| Compound | Space group | Method | Volume [Å³ per atom] |
|---|---|---|---|
| BaLu2Hf4S12 | No. 12 | r2SCAN+rVV10 | 25.1 |